SnSi4C5 (R3m) / DFT-PBEsol / volume 11.4 Å³ per atom